Computed values

r2SCAN predicts that an O atom (bonded to 3 In; to 4 In without the defect; 2.99 Å from the defect) at two interstitial H from a split H2 (charge 0; as one H on metal and a hydroxyl; the metals nearest to either H are In at 1.8 Å, Zn at 2.3 Å, In at 2.6 Å, In at 2.8 Å and In at 3.2 Å) in amorphous In-Zn-O with In:Zn = 5:1 (remark: not checked against measurements; a learned potential made the glass; with the core hole its sign may differ) has an initial-state O 1s binding-energy shift (relative to its element's mean in the defect-free film) of -0.39 eV and an initial-state O 1s binding-energy shift (relative to the same atom without the defect) of -0.09 eV. r2SCAN gives an O atom (neighbours Zn at 1.98 Å (which has 5 O), In at 2.06 Å (5 O), In at 2.18 Å (5 O); 3.78 Å from the defect) at an O vacancy with one H 4.4 Å away (charge -1; as H on metal; the missing O was bonded to 3 In; the metals nearest to the vacant site are In at 1.5 Å, In at 2.2 Å, Ga at 2.5 Å, In at 2.7 Å and In at 3.5 Å) in In-Ga-Zn oxide (amorphous, 3:1:2 metal atomic ratio) (remark: not checked against measurements; a learned potential made the glass; it may ionize in a larger cell; metals trap two of the electrons, and in HSE06 such forms are almost never as stable as charge +1; includes a lasting rearrangement of the glass; without the cell's charged background, about 0.2 eV higher per unit of positive charge; with the core hole its sign may differ) an initial-state O 1s binding-energy shift (relative to its element's mean in the defect-free film) of -0.70 eV and an initial-state O 1s binding-energy shift (relative to the same atom without the defect) of -0.62 eV. r2SCAN gives an O atom (neighbours Ga at 1.81 Å (which has 4 O), In at 2.07 Å (4 O), In at 2.42 Å (6 O); 2.03 Å from the defect) at an O vacancy (charge +2; the missing O was bonded to 1 In and 2 Ga; nearest metals Ga at 2.0 Å, In at 2.4 Å, Ga at 3.0 Å, Ga at 3.1 Å and Ga at 3.2 Å) in In-Ga-Zn oxide (amorphous, 1:2:1 metal atomic ratio) (remark: not checked against measurements; a learned potential made the glass; without the cell's charged background, about 0.2 eV higher per unit of positive charge; with the core hole its sign may differ) an initial-state O 1s binding-energy shift (relative to its element's mean in the defect-free film) of -0.18 eV and an initial-state O 1s binding-energy shift (relative to the same atom without the defect) of 0.74 eV. r2SCAN predicts that an O atom (neighbours Ga at 2.06 Å (which has 4 O), In at 2.18 Å (5 O), In at 2.18 Å (6 O), In at 2.21 Å (6 O); 3.72 Å from the defect) at an O vacancy holding one H (charge -1; as H on metal; the missing O was bonded to 4 In; nearest metals In at 2.0 Å, In at 2.5 Å, In at 2.5 Å, Ga at 2.7 Å and In at 3.2 Å) in In-Ga-Zn oxide (amorphous, 10:1:1 metal atomic ratio) (remark: not checked against measurements; a learned potential made the glass; it may ionize in a larger cell; metals trap two of the electrons, and in HSE06 such forms are almost never as stable as charge +1; includes a lasting rearrangement of the glass; without the cell's charged background, about 0.2 eV higher per unit of positive charge; with the core hole its sign may differ) has an initial-state O 1s binding-energy shift (relative to its element's mean in the defect-free film) of 0.55 eV and an initial-state O 1s binding-energy shift (relative to the same atom without the defect) of 0.56 eV. r2SCAN gives an O atom (bonded to 2 Ga and 1 Zn; 3.88 Å from the defect) at interstitial H (charge -1; as a hydroxyl; nearest metals Ga at 2.3 Å, Ga at 2.4 Å, Ga at 2.6 Å, Zn at 2.7 Å and Ga at 3.1 Å) in amorphous Ga-Zn oxide (Ga:Zn = 5:1) (remark: not checked against measurements; a learned potential made the glass; metals trap two of the electrons; without the cell's charged background, about 0.2 eV higher per unit of positive charge; with the core hole its sign may differ) an initial-state O 1s binding-energy shift (relative to its element's mean in the defect-free film) of -0.14 eV and an initial-state O 1s binding-energy shift (relative to the same atom without the defect) of -0.05 eV. r2SCAN gives an O atom (bonded to 4 In; 3.27 Å from the defect) at an O vacancy (charge 0; the missing O was bonded to 4 In; nearest metals In at 2.0 Å, In at 2.0 Å, In at 2.5 Å, In at 2.6 Å and In at 3.3 Å) in amorphous In-Zn-O with In:Zn = 2:1 (remark: not checked against measurements; a learned potential made the glass; it may ionize in a larger cell; includes a lasting rearrangement of the glass; with the core hole its sign may differ) an initial-state O 1s binding-energy shift (relative to its element's mean in the defect-free film) of 0.12 eV and an initial-state O 1s binding-energy shift (relative to the same atom without the defect) of 0.20 eV. r2SCAN gives an O atom (bonded to 1 In and 3 Ga; 3.67 Å from the defect) at interstitial H (charge -1; as a hydroxyl; nearest metals Ga at 2.5 Å, In at 2.5 Å, In at 2.7 Å, In at 2.7 Å and In at 2.8 Å) in amorphous In-Ga-O with In:Ga = 1:1 (remark: not checked against measurements; a learned potential made the glass; it may ionize in a larger cell; metals trap two of the electrons, and in HSE06 such forms are almost never as stable as charge +1; includes a lasting rearrangement of the glass; without the cell's charged background, about 0.2 eV higher per unit of positive charge; with the core hole its sign may differ) an initial-state O 1s binding-energy shift (relative to its element's mean in the defect-free film) of -0.20 eV and an initial-state O 1s binding-energy shift (relative to the same atom without the defect) of 0.24 eV. r2SCAN predicts that an O atom (neighbours In at 2.01 Å (which has 4 O), In at 2.07 Å (6 O), In at 2.10 Å (6 O)) in amorphous In-Zn oxide (In:Zn = 1:1) (defect-free, quenched sample 7) (remark: not checked against measurements; a learned potential made the glass) has an initial-state O 1s binding-energy shift (relative to its element's mean in the defect-free film) of -0.12 eV. r2SCAN predicts that an O atom (bonded to 2 In and 2 Zn; 2.69 Å from the defect) at an O vacancy with one H 2.4 Å away (charge -1; as H on metal; the missing O was bonded to 1 Ga and 2 Zn; the metals nearest to the vacant site are Zn at 1.5 Å, Ga at 1.6 Å, Zn at 1.6 Å, Zn at 3.5 Å and Ga at 3.6 Å) in reduced-density amorphous InGaZnO4 (ρ = 5.24 g cm⁻³) (remark: not checked against measurements; a learned potential made the glass; metals trap two of the electrons, and in HSE06 such forms are almost never as stable as charge +1; without the cell's charged background, about 0.2 eV higher per unit of positive charge; with the core hole its sign may differ) has an initial-state O 1s binding-energy shift (relative to its element's mean in the defect-free film) of -0.14 eV and an initial-state O 1s binding-energy shift (relative to the same atom without the defect) of -0.10 eV. r2SCAN predicts that an O atom (bonded to 3 Ga; to 3 Ga and 1 Zn without the defect; 2.28 Å from the defect) at interstitial H (charge -1; as a hydroxyl; nearest metals Ga at 2.4 Å, Zn at 2.4 Å, Zn at 2.5 Å, Ga at 3.0 Å and Ga at 3.4 Å) in amorphous Ga-Zn oxide (Ga:Zn = 2:1) (remark: not checked against measurements; a learned potential made the glass; metals trap two of the electrons; includes a lasting rearrangement of the glass; without the cell's charged background, about 0.2 eV higher per unit of positive charge; with the core hole its sign may differ) has an initial-state O 1s binding-energy shift (relative to its element's mean in the defect-free film) of -0.17 eV and an initial-state O 1s binding-energy shift (relative to the same atom without the defect) of 0.33 eV. r2SCAN predicts that an O atom (neighbours Ga at 1.84 Å (which has 4 O), Ga at 1.86 Å (5 O), Zn at 1.92 Å (3 O); 2.78 Å from the defect) at interstitial H (charge -1; as H on metal; nearest metals Zn at 1.6 Å, Zn at 1.7 Å, Ga at 2.5 Å, Zn at 2.5 Å and Ga at 3.0 Å) in In-Ga-Zn oxide (amorphous, 2:1:3 metal atomic ratio) (remark: not checked against measurements; a learned potential made the glass; usually not the lowest form at this charge; without the cell's charged background, about 0.2 eV higher per unit of positive charge; with the core hole its sign may differ) has an initial-state O 1s binding-energy shift (relative to its element's mean in the defect-free film) of -0.15 eV and an initial-state O 1s binding-energy shift (relative to the same atom without the defect) of -0.44 eV. r2SCAN gives an O atom (bonded to 1 In, 1 Ga and 2 Zn; 3.79 Å from the defect) at interstitial H (charge +1; as a hydroxyl; nearest metals Ga at 2.4 Å, Ga at 2.5 Å, Ga at 2.5 Å, Zn at 2.6 Å and In at 3.1 Å) in amorphous In-Ga-Zn oxide (In:Ga:Zn = 1:3:2) (remark: not checked against measurements; a learned potential made the glass; without the cell's charged background, about 0.2 eV higher per unit of positive charge; with the core hole its sign may differ) an initial-state O 1s binding-energy shift (relative to its element's mean in the defect-free film) of 0.04 eV and an initial-state O 1s binding-energy shift (relative to the same atom without the defect) of 0.09 eV. r2SCAN gives an O atom (bonded to 2 In and 1 Ga; 3.35 Å from the defect) at interstitial H (charge -1; as H on metal; nearest metals In at 1.8 Å, In at 2.0 Å, In at 3.0 Å, In at 3.4 Å and Ga at 3.5 Å) in amorphous In-Ga-O with In:Ga = 2:1 (remark: not checked against measurements; a learned potential made the glass; usually not the lowest form at this charge; includes a lasting rearrangement of the glass; without the cell's charged background, about 0.2 eV higher per unit of positive charge; with the core hole its sign may differ) an initial-state O 1s binding-energy shift (relative to its element's mean in the defect-free film) of -0.31 eV and an initial-state O 1s binding-energy shift (relative to the same atom without the defect) of 0.03 eV. r2SCAN predicts that an O atom (bonded to 2 In and 1 Zn; to 2 In, 1 Ga and 1 Zn without the defect; 3.43 Å from the defect) at interstitial H (charge -1; as H on metal; nearest metals Ga at 1.6 Å, In at 2.3 Å, Zn at 2.7 Å, In at 2.8 Å and In at 3.3 Å) in In-Ga-Zn oxide (amorphous, 3:2:1 metal atomic ratio) (remark: not checked against measurements; a learned potential made the glass; usually not the lowest form at this charge; without the cell's charged background, about 0.2 eV higher per unit of positive charge; with the core hole its sign may differ) has an initial-state O 1s binding-energy shift (relative to its element's mean in the defect-free film) of -0.22 eV and an initial-state O 1s binding-energy shift (relative to the same atom without the defect) of -0.17 eV. r2SCAN predicts that an O atom (bonded to 3 In; 2.80 Å from the defect) at interstitial H (charge -1; as H on metal; nearest metals In at 1.8 Å, In at 2.1 Å, In at 2.8 Å, In at 2.9 Å and In at 3.5 Å) in amorphous In-Ga-O with In:Ga = 3:1 (remark: not checked against measurements; a learned potential made the glass; usually not the lowest form at this charge; without the cell's charged background, about 0.2 eV higher per unit of positive charge; with the core hole its sign may differ) has an initial-state O 1s binding-energy shift (relative to its element's mean in the defect-free film) of -0.13 eV and an initial-state O 1s binding-energy shift (relative to the same atom without the defect) of 0.19 eV. r2SCAN predicts that an O atom (bonded to 1 In and 2 Ga; 3.31 Å from the defect) at an O vacancy with one H 3.2 Å away (charge -1; as H on metal; the missing O was bonded to 3 Ga; the metals nearest to the vacant site are Ga at 1.6 Å, In at 1.8 Å, Ga at 2.1 Å, Ga at 3.1 Å and Ga at 3.4 Å) in amorphous In-Ga-O with In:Ga = 1:5 (remark: not checked against measurements; a learned potential made the glass; metals trap two of the electrons, and in HSE06 such forms are almost never as stable as charge +1; without the cell's charged background, about 0.2 eV higher per unit of positive charge; with the core hole its sign may differ) has an initial-state O 1s binding-energy shift (relative to its element's mean in the defect-free film) of 0.21 eV and an initial-state O 1s binding-energy shift (relative to the same atom without the defect) of -0.14 eV. r2SCAN predicts that an O atom (bonded to 2 In and 2 Zn; 3.25 Å from the defect) at interstitial H (charge +1; as a hydroxyl; nearest metals Zn at 2.3 Å, In at 2.5 Å, In at 2.6 Å, In at 2.8 Å and In at 2.9 Å) in amorphous In-Zn oxide (In:Zn = 1:2) (remark: not checked against measurements; a learned potential made the glass; without the cell's charged background, about 0.2 eV higher per unit of positive charge; with the core hole its sign may differ) has an initial-state O 1s binding-energy shift (relative to its element's mean in the defect-free film) of 0.09 eV and an initial-state O 1s binding-energy shift (relative to the same atom without the defect) of -0.05 eV. r2SCAN predicts that an O atom (bonded to 1 In, 1 Ga and 2 Zn; 3.47 Å from the defect) at an O vacancy with one H 4.2 Å away (charge -1; as H on metal; the missing O was bonded to 4 Zn; the metals nearest to the vacant site are Zn at 1.5 Å, Zn at 1.7 Å, In at 2.1 Å, Zn at 2.7 Å and Zn at 3.3 Å) in In-Ga-Zn oxide (amorphous, 1:1:4 metal atomic ratio) (remark: not checked against measurements; a learned potential made the glass; it may ionize in a larger cell; metals trap two of the electrons, and in HSE06 such forms are almost never as stable as charge +1; without the cell's charged background, about 0.2 eV higher per unit of positive charge; with the core hole its sign may differ) has an initial-state O 1s binding-energy shift (relative to its element's mean in the defect-free film) of 0.05 eV and an initial-state O 1s binding-energy shift (relative to the same atom without the defect) of -0.06 eV. r2SCAN predicts that an O atom (bonded to 3 Ga; 3.57 Å from the defect) at an O vacancy (charge +2; the missing O was bonded to 3 Ga; nearest metals Ga at 1.6 Å, Ga at 2.5 Å, Ga at 2.7 Å, Ga at 3.2 Å and Ga at 3.3 Å) in amorphous Ga2O3 (a-Ga2O3) (remark: not checked against measurements; a learned potential made the glass; without the cell's charged background, about 0.2 eV higher per unit of positive charge; with the core hole its sign may differ) has an initial-state O 1s binding-energy shift (relative to its element's mean in the defect-free film) of 0.48 eV and an initial-state O 1s binding-energy shift (relative to the same atom without the defect) of 0.27 eV. r2SCAN predicts that an O atom (of a hydroxyl; neighbours Ga at 1.91 Å (which has 4 O), Zn at 2.19 Å (4 O), In at 2.37 Å (6 O); H at 0.989 Å; 0.99 Å from the defect) at interstitial H (charge +1; as a hydroxyl; nearest metals Ga at 2.3 Å, Zn at 2.3 Å, Ga at 2.4 Å, Ga at 2.5 Å and In at 2.8 Å) in In-Ga-Zn oxide (amorphous, 1:4:1 metal atomic ratio) (remark: not checked against measurements; a learned potential made the glass; without the cell's charged background, about 0.2 eV higher per unit of positive charge; with the core hole its sign may differ) has an initial-state O 1s binding-energy shift (relative to its element's mean in the defect-free film) of 0.91 eV and an initial-state O 1s binding-energy shift (relative to the same atom without the defect) of 1.61 eV. r2SCAN predicts that an O atom (bonded to 2 In and 1 Zn; 3.44 Å from the defect) at interstitial H (charge +1; as a hydroxyl; nearest metals Ga at 2.4 Å, In at 2.6 Å, In at 2.7 Å, Zn at 2.8 Å and In at 3.0 Å) in In-Ga-Zn oxide (amorphous, 3:1:1 metal atomic ratio) (remark: not checked against measurements; a learned potential made the glass; without the cell's charged background, about 0.2 eV higher per unit of positive charge; with the core hole its sign may differ) has an initial-state O 1s binding-energy shift (relative to its element's mean in the defect-free film) of -0.10 eV and an initial-state O 1s binding-energy shift (relative to the same atom without the defect) of 0.05 eV. r2SCAN gives an O atom (bonded to 3 In and 1 Ga; to 3 In without the defect; 3.54 Å from the defect) at interstitial H (charge -1; as H on metal; nearest metals In at 1.8 Å, In at 3.1 Å, In at 3.4 Å, In at 3.5 Å and In at 3.5 Å) in In-Ga-Zn oxide (amorphous, 4:1:1 metal atomic ratio) (remark: not checked against measurements; a learned potential made the glass; usually not the lowest form at this charge; without the cell's charged background, about 0.2 eV higher per unit of positive charge; with the core hole its sign may differ) an initial-state O 1s binding-energy shift (relative to its element's mean in the defect-free film) of -0.15 eV and an initial-state O 1s binding-energy shift (relative to the same atom without the defect) of 0.04 eV. r2SCAN gives an O atom (bonded to 2 Ga and 1 Zn; 3.35 Å from the defect) at an O vacancy (charge 0; the missing O was bonded to 3 Ga; nearest metals Ga at 1.5 Å, Ga at 1.9 Å, Ga at 2.1 Å, Zn at 3.2 Å and Zn at 3.6 Å) in amorphous Ga-Zn-O with Ga:Zn = 1:1 (remark: not checked against measurements; a learned potential made the glass; includes a lasting rearrangement of the glass; with the core hole its sign may differ) an initial-state O 1s binding-energy shift (relative to its element's mean in the defect-free film) of -0.22 eV and an initial-state O 1s binding-energy shift (relative to the same atom without the defect) of -0.09 eV. r2SCAN predicts that an O atom (bonded to 2 In, 1 Ga and 1 Zn; 2.79 Å from the defect) at an O vacancy holding two H (charge +2; as one H on metal and a hydroxyl; the missing O was bonded to 2 In and 1 Zn; nearest metals In at 1.8 Å, Zn at 2.5 Å, Zn at 2.7 Å, In at 2.8 Å and Zn at 3.2 Å) in In-Ga-Zn oxide (amorphous, 2:1:2 metal atomic ratio) (remark: not checked against measurements; a learned potential made the glass; the structure isn't a minimum in HSE06; includes a lasting rearrangement of the glass; without the cell's charged background, about 0.2 eV higher per unit of positive charge; with the core hole its sign may differ) has an initial-state O 1s binding-energy shift (relative to its element's mean in the defect-free film) of 0.42 eV and an initial-state O 1s binding-energy shift (relative to the same atom without the defect) of 0.09 eV.